Calculated properties

Compound	Case	Functional	Remark	Shortest Ni-Si bond distance [Å]	Ni-Si bond length (max) [Å]	Ni(surface)-F(adsorbate) bond distance [Å]
clean (010) face of orthorhombic NiSi (Pnma, shortest axis b)	surface Ni atom (bonded to 4 Si, and to F of the adsorbate; 0.1 Å above the adsorbate-free surface's top heavy atom) beside intact adsorbed WF6, adsorbate coverage of 0.89 per nm²	r²SCAN+rVV10	the thin slab distorts; the surface is metastable, as it has a lower form; partly dissociated, with a bond stretched by over 18%; at best metastable, as a reacted form is lower	2.21	2.35	2.15